{"compound": "(110) MoRuAl surface", "space_group": "I4mm, #107", "system": "film 4.2 angstroms in thickness", "method": "BEEF-vdW", "remark": "doubtful: it includes the strain energy of another functional's geometry", "E_surf [J/m2]": 2.54}
{"compound": "K3NaAu2Sb2", "space_group": "Pm, #6", "system": "cadmium atom occupying a gold lattice site (Cd(Au)), 1/8 substitution", "method": "DFT-PBEsol", "computed largest E_g near the Fermi energy [eV]": 0.568, "computed energy gap between occupied and unoccupied states [eV]": 0.000}